Calculated properties

Task: estimate the DD-RSH-CAM result for Li on C's site in 4H-SiC [P63mc] (on the 2a site with 4 Si neighbours at a mean 1.89 Å) (remark: a further charge may be stable).
Answer: q_max (stable charge states) 3 e and minimum stable charge state -1 e

Q: What does DFT-r2SCAN give for fcc Al(111) with one adsorbed F atom per cell (111 Å² surface cell)?
A: The avg. Al-F bond length, deposit–substrate is 1.68 Å.

Task: estimate the optB88-vdW//rev-vdW-DF2 result for τ-Co23B6 (remark: not checked against measurements; a lower electronic state may exist).
Answer: formation free energy at 200 °C including harmonic vibrational contributions -0.138 eV/atom, formation free energy at 300 °C including harmonic vibrational contributions -0.139 eV/atom and formation free energy at 400 °C including harmonic vibrational contributions -0.140 eV/atom

Q: What does r2SCAN-D4//ωB97X-D3(BJ) give for gas-phase RuOF4 fragmenting into RuOF3 and atomic fluorine (remark: not checked against measurements)?
A: The D_0 is 3.31 eV.

Q: What does DFT-r2SCAN give for Zr at the Cu(111)/TaN(0001) coincidence interface with Ta-terminated WC-type TaN (one solute atom per 0.66 nm², matched at 4:3 surface cells, rotated by 30°, TaN strained by -0.6% and -0.6%) (remark: this method missed its lab check; an idealized interface, with no sites tried inside the TaN; the host has moments that may be an artifact; the conductor would break within itself first)?
A: The Rice-Wang ΔW_sep per solute, solute retained on the cleaved Cu surface (< 0 embrittling) is -0.10 eV and the ΔW_sep (solute on the Cu fracture surface) is -0.02 J m-2.

Q: What does DFT-HSE06 give for the Σ19 (331)[1-10] symmetric tilt grain boundary in diamond-cubic Si (remark: not checked against measurements)?
A: The W_sep (work of separation) is 3.15 J m-2.

Q: What does HSE06 on r2SCAN geometries give for an O atom (neighbours Ga at 1.92 Å (which has 3 O), Ga at 1.97 Å (5 O), Zn at 2.01 Å (4 O), Zn at 2.08 Å (5 O); 3.18 Å from the defect) at an O vacancy (charge +1; the missing O was bonded to 1 Ga and 3 Zn; nearest metals Ga at 1.9 Å, Zn at 2.5 Å, Zn at 2.6 Å, Zn at 2.7 Å and Ga at 3.6 Å) in non-crystalline Ga-Zn oxide of metal composition Ga:Zn = 1:1 (remark: not checked against measurements; a learned potential made the glass; this form is never the stable one in HSE06)?
A: The ¹⁷O isotropic hyperfine coupling constant is -63.5 MHz, the principal value of A(¹⁷O) with the smallest magnitude is -52.9 MHz, the ¹⁷O hyperfine coupling Ayy (intermediate-magnitude principal value) is -53.2 MHz and the largest-magnitude principal component of the oxygen-17 hyperfine interaction is -84.3 MHz.

Task: estimate the r2SCAN+rVV10 result for TeEt2 adsorbed on hydroxylated α-Al2O3(0001), with 15.3 bridging OH per nm² (coverage 0.73 per nm², intact) (remark: not checked against measurements).
Answer: E_ads (negative for stable adsorption) -0.69 eV

Task: estimate the RPBE result for a single Pt adatom on Pt(111) with 3% in-plane biaxial compression (remark: the same calculation in r2SCAN+rVV10 missed its lab check on metal adatoms).
Answer: adatom adsorption energy E_ads (gas-phase atom as zero, negative if bound) -3.676 eV

Task: estimate the CCSD(T) with measured sublimation enthalpies result for the reaction Rh(C2H4)2(acac)(g) + 1/2 CH3CH2OH(g) → Rh(s) + 3/2 CH2CO(g) + 2 C2H4(g) + C2H2(g) + CO(g) + 5/2 H2(g) (acac: acetylacetonate).
Answer: enthalpy of reaction at 298 K 5.42 eV

Q: What does r2SCAN+rVV10 give for a free-standing (-111) slab of monoclinic (P21/c) ZrO2 with 3 cation layers (in-plane lattice relaxed, with areas as cut, bare) (remark: not checked against measurements)?
A: The mean cation–anion bond length in cation layer 1 (numbered from the surface, average of the two faces) is 2.112 Å and the mean cation–anion bond length in cation layer 2 (numbered from the surface, average of the two faces) is 2.134 Å.

Q: What does HSE06 on r2SCAN geometries give for an O atom (bonded to 1 In and 3 Zn; 3.44 Å from the defect) at an O vacancy holding two H (charge 0; as two H on metals; the missing O was bonded to 1 In and 3 Zn; nearest metals Zn at 2.1 Å, Zn at 2.1 Å, Zn at 2.3 Å, In at 2.3 Å and Zn at 3.2 Å) in non-crystalline In-Zn oxide of metal composition In:Zn = 1:3 (remark: such values missed their lab check; a learned potential made the glass)?
A: The NQCC C_Q for ¹⁷O is 3.67 MHz.

Q: What does B3LYP-D4/C-PCM give for the intermediate in the aqueous cleavage of the Si-N bond of Si(NH2)3-NH2 (a cluster model of silicon nitride) by HF (3 further explicit waters, etchant at 1 mol/L, associative path; at this point: adduct)?
A: The distance between the central Si and the leaving N is 2.032 Å, the d(Si–F) of the new bond is 1.710 Å and the angle between the newly bound group and the leaving group at the reaction center is 178 °.

Q: What does optB88-vdW//rev-vdW-DF2 give for the H-transfer step from adsorbed SiH2Cl to the Mo(321) surface, SiH2Cl* → SiHCl* + H* (remark: not checked against measurements)?
A: The reaction energy at infinite separation of the adsorbed species is -0.41 eV.

Q: What does HSE06 ΔSCF on r2SCAN+rVV10 geometries give for a surface N atom (bonded to 3 H and Si; donating an H bond to F, donating 2 H bonds to N; 0.9 Å below the adsorbate-free surface's top heavy atom) beside reacted MoF6 (split into F5Mo (on N) and F (on Si)) on amorphous Si3N4 with 4.3 NH2 and 4.3 NH per nm² (coverage 0.86 per nm²) (remark: its lab check passed, but had no case like this; one small patch, and a learned potential made the glass; the surface is metastable, as it has a lower form; other products may be lower)?
A: The BE(N 1s) relative to E_vac of the surface prior to adsorption (single-line experimental calibration) is 404.46 eV and the N 1s BE shift from the substrate signal is 3.39 eV.

Q: What does DFT-r2SCAN give for an As_2O≡Ga• centre near the interface of Al2O3 on cation-terminated In0.5Ga0.5As(001) (0.5 Å into the In0.5Ga0.5As from interface 2, the lower cation-terminated (001) face of In0.5Ga0.5As against Al2O3, total charge 0, reaction: Ga• + H2 → Ga-H + H) (remark: one path at one site in one model; the released atom ends up bonded, not free; the end is hardly a minimum; not checked against measurements)?
A: The energy of the reaction-path end point relative to the neutral dangling bond and H2 at infinite separation is 0.96 eV.